First-principles data

We ran PET-OMAD-S (machine-learned potential) on GaAl<sub>2</sub>N<sub>3</sub> in Immm and found that its bulk modulus B<sub>0</sub> is 252 GPa.

We ran DFT (PBEsol) on Ag<sub>3</sub>Mg<sub>2</sub>BiO<sub>6</sub> in C2/m and found that its bulk modulus B<sub>0</sub> is 109 GPa.

When Au<sub>2</sub>Zn in Cmc2<sub>1</sub> is calculated with PET-OMat-S (machine-learned potential), the bulk modulus B<sub>0</sub> is 107 GPa.

When Ca2AlTaO6 in Fm-3m is calculated with DFT (PBEsol), the bulk modulus B<sub>0</sub> is 188 GPa.

When ScNb<sub>2</sub>B<sub>6</sub> in P6/mmm is calculated with r2SCAN meta-GGA, the bulk modulus B<sub>0</sub> is 265 GPa.

We ran HSE06 hybrid DFT on MgYZn<sub>2</sub>In in I-4m2 and found that its bulk modulus B<sub>0</sub> is 63 GPa.

When In2GaTe3 in P-3m1 is calculated with PET-MAD-S 1.6 (machine-learned potential), the bulk modulus B<sub>0</sub> is 39 GPa.

We ran DFT (PBEsol) on CdHg<sub>2</sub>Te<sub>2</sub>Se in Cmc2<sub>1</sub> and found that its bulk modulus B<sub>0</sub> is 44 GPa.

We ran SevenNet-l3i5 (machine-learned potential) on CsMgAuSe<sub>2</sub> in P2/c and found that its bulk modulus B<sub>0</sub> is 17 GPa.

We ran DFT (PBEsol) on Hf<sub>2</sub>PdPt<sub>3</sub>Au<sub>2</sub> in C222 and found that its bulk modulus B<sub>0</sub> is 222 GPa.

We ran DFT (PBEsol) on ordered Rb<sub>0.5</sub>K<sub>1.5</sub>NaSb in P3m1 and found that its bulk modulus B<sub>0</sub> is 15 GPa.

We ran PET-OMat-S (machine-learned potential) on BaCaZnSn in F-43m and found that its bulk modulus B<sub>0</sub> is 28 GPa.

When Ta<sub>4</sub>AlGe in I422 is calculated with HSE06 hybrid DFT, the bulk modulus B<sub>0</sub> is 209 GPa.

We ran DFT (PBEsol) on Sr<sub>6</sub>As<sub>3</sub>ICl<sub>2</sub> in C2/m and found that its bulk modulus B<sub>0</sub> is 30 GPa.

We ran DFT (PBEsol) on HfZr<sub>2</sub>Pt<sub>3</sub>Ga<sub>3</sub> in Amm2 and found that its bulk modulus B<sub>0</sub> is 174 GPa.

When Ag5Li in Pmmm is calculated with DFT (PBEsol), the bulk modulus B<sub>0</sub> is 95 GPa.

We ran DFT (PBEsol) on Ni4CuAl3 in P4/mmm and found that its bulk modulus B<sub>0</sub> is 179 GPa.

We ran N12 on Na<sub>2</sub>MgSiSe<sub>4</sub> in I-42m and found that its bulk modulus B<sub>0</sub> is 29 GPa.

We ran r2SCAN meta-GGA on LuMn<sub>2</sub>O<sub>6</sub> in P-31m and found that its bulk modulus B<sub>0</sub> is 180 GPa.

We ran PET-OMat-S (machine-learned potential) on In7P2As3Sb2 in R3m and found that its bulk modulus B<sub>0</sub> is 45 GPa.

When Ge2SSeTe2 in P3m1 is calculated with r²SCAN+rVV10, the bulk modulus B<sub>0</sub> is 26 GPa.

We ran MACE-MPA-0+D3(BJ) (machine-learned potential) on ordered YOI<sub>0.25</sub>Br<sub>0.75</sub> in Cm and found that its bulk modulus B<sub>0</sub> is 32 GPa.

We ran DFT (PBEsol) on Mo<sub>2</sub>CuRuNi<sub>2</sub>Ga<sub>2</sub> in C222 and found that its bulk modulus B<sub>0</sub> is 220 GPa.

We ran DFT (PBEsol) on CdPbTe<sub>2</sub> in R-3m and found that its bulk modulus B<sub>0</sub> is 50 GPa.

We ran DFT (PBEsol) on HfMo<sub>3</sub>Ga<sub>2</sub>C<sub>2</sub> in P3m1 and found that its bulk modulus B<sub>0</sub> is 196 GPa.

We ran SevenNet-0 (machine-learned potential) on Ta<sub>4</sub>Nb<sub>7</sub>Mo in I4/mmm and found that its bulk modulus B<sub>0</sub> is 194 GPa.

We ran DFT (PBEsol) on Ca3AgIn2 in P4/mmm and found that its bulk modulus B<sub>0</sub> is 40 GPa.

We ran DFT (PBEsol) on ordered AlP<sub>0.2</sub>As<sub>0.8</sub> in I-4m2 and found that its bulk modulus B<sub>0</sub> is 75 GPa.

We ran SevenNet-0 (machine-learned potential) on Zr<sub>3</sub>Te<sub>2</sub>Se in R32 and found that its bulk modulus B<sub>0</sub> is 96 GPa.

When ordered Mg<sub>0.5</sub>Zn<sub>0.5</sub>KH<sub>2</sub>F in I4/mmm is calculated with PET-MAD-S 1.6 (machine-learned potential), the bulk modulus B<sub>0</sub> is 45 GPa.

When LaHgO<sub>6</sub>I in P312 is calculated with DFT (PBEsol), the bulk modulus B<sub>0</sub> is 116 GPa.

We ran PET-OMat-S (machine-learned potential) on Cu<sub>4</sub>TiSe<sub>4</sub> in I-42m and found that its bulk modulus B<sub>0</sub> is 59 GPa.